Calculated properties

According to r2SCAN with spin-orbit coupling, Bi2SeS2 (space group Pnma) has a r2SCAN spin splitting at the valence band maximum of 0.000 meV, a valence-band-edge Rashba constant calculated with r²SCAN of 0.00 eV Å, a CB-edge spin splitting Δc from r2SCAN of 0.000 meV, a r2SCAN Rashba coefficient αR at the CBM of 0.00 eV Å and a r2SCAN VBM valley splitting of 0.000 meV.
At the DFT (r2SCAN) level, monoclinic Mg2ScRuO6 (space group C2) shows a mass per unit volume of 4.49 g/cc, an energy relative to competing phases of 33 meV/atom and a cohesive energy of 5.59 eV/atom.
According to r2SCAN+U+rVV10, cubic Rb2AgFeCl6 (space group Fm-3m) has a mass per unit volume of 3.56 g/cc and an energy relative to competing phases of -23 meV/atom.
According to DFT (PBE), monoclinic Cu4Sc5O10 (space group C2/m) has an atomic volume of 13.7 A^3/atom.
At the DFT (r2SCAN) level, monoclinic Mn2PdAs (space group P21/m) shows a mass per unit volume of 7.58 g/cc, an energy relative to competing phases of 56 meV/atom, a cohesive energy of 3.80 eV/atom and an electronic DOS g(EF) of 0.27 per eV per atom.
According to constrained RPA (on r2SCAN's bands without spin), orthorhombic AgSeO3 (space group Pnma) (bands: r2scan) has an on-site Coulomb repulsion U in the frontier d bands from constrained RPA of 1.4 eV, a cRPA U/W ratio of the frontier d bands of 2.53 and an energy cost of moving an electron between two ions divided by the hopping broadening of its orbitals of 4.08.
At the DFT (r2SCAN) level, rhombohedral RbKZrF6 (space group R3) shows an atomic volume of 21.0 A^3/atom.
According to DFT (r2SCAN), hexagonal Li4BeN2 (space group P63/mmc) has a mass per unit volume of 1.67 g/cc, an energy relative to competing phases of 16 meV/atom and a cohesive energy of 3.49 eV/atom.
According to DFT (r2SCAN), Re2BeSi3 (space group I4/mmm) has an atomic volume of 12.3 A^3/atom.
According to DFT (r2SCAN), cubic ScMnNi4 (space group F-43m) has an enthalpy of formation of -0.38 eV/atom.
According to r2SCAN+U, monoclinic Mn2Sb2O5 (space group C2) has a mass per unit volume of 4.50 g/cc.
As measured, BC2N (phase not stated) has a band gap of 2.0 eV. At the hybrid DFT (HSE06) level, BC2N (space group P3m1) shows a calculated band gap Eg of 5.36 eV.
At the DFT (r2SCAN) level, monoclinic NaMgZr2F11 (space group C2/m) shows a net magnetic moment μ of 0.00 μ_B/atom.
At the hybrid DFT (HSE06) level, cubic CsGaO2 (space group Fd-3m) shows a net magnetic moment μ of 0.00 μ_B/atom.
According to DFT (r2SCAN), orthorhombic TiMn2Si6 (space group C222) has a shear modulus of 137.5 GPa and a Young's modulus of elasticity of 303 GPa.
According to DFT (r2SCAN), Na2IrO3 (space group C2/m) has an atomic volume of 11.3 A^3/atom.